ThAsS [#129], (101) facet, 10.7 Å slab | HSE (remark: doubtful) | DOS within ~0.2 eV of EF 0.230 states/eV per atom
SrAu₂Cu [#166], (101̄0) facet, 7.7 Å slab | PBEsol+D3(BJ) (remark: doubtful) | DOS within ~0.2 eV of EF 0.308 states/eV per atom
Au2CuIn [I4/mmm], (100) surface, 4.2 Å film | GGA-PBEsol | DOS within ~0.2 eV of EF 0.400 states/eV per atom
BaMg₅Ga₂ [#71], (010) facet, 12.2 Å slab | r²SCAN (remark: doubtful) | DOS within ~0.2 eV of EF 0.442 states/eV per atom
PdCuZnAl, (110) film, about 11 Å thick | GGA-PBEsol | DOS within ~0.2 eV of EF 0.324 states/eV per atom
HfZrBi [#107], (110) facet, 10.6 Å slab | HLE17 | DOS within ~0.2 eV of EF 1.248 states/eV per atom
MgY2Ga2 [P4/mbm] | r²SCAN+rVV10 | DOS within ~0.2 eV of EF 0.620 states/eV per atom
Sn₃Ge₄C [#156], (112̄0) facet, 4.0 Å slab | r²SCAN+rVV10 | DOS within ~0.2 eV of EF 0.455 states/eV per atom
TaIrSi [Pnma], (110) surface, 9.7 Å film | r²SCAN+SOC | DOS within ~0.2 eV of EF 0.539 states/eV per atom
MgAg3In3 [R-3], (10-11) surface, 12.7 Å film | HSE | DOS within ~0.2 eV of EF 0.314 states/eV per atom
BaBi₅ [#71], (100) facet, 10.1 Å slab | SCAN+rVV10 (remark: doubtful) | DOS within ~0.2 eV of EF 0.487 states/eV per atom
HfPdAs [#189], (101̄0) facet, 23.0 Å slab | rev-vdW-DF2 | DOS within ~0.2 eV of EF 0.613 states/eV per atom
SrScHfPt₂ [#119], (100) facet, 9.1 Å slab | rev-vdW-DF2 | DOS within ~0.2 eV of EF 1.121 states/eV per atom
ZrInAl₂ [#119], (100) facet, 4.0 Å slab | GGA-PBEsol (remark: doubtful) | DOS within ~0.2 eV of EF 0.761 states/eV per atom
AuAg₄, slab cut parallel to the (001) plane, roughly 10 Å in thickness, corresponding to a {100} face of the cubic parent | DFT-LDA | DOS within ~0.2 eV of EF 0.241 states/eV per atom
PtAg₂ [#164] | r²SCAN+SOC | DOS within ~0.2 eV of EF 0.357 states/eV per atom | average electron speed at the Fermi level 8.533 10⁵ m/s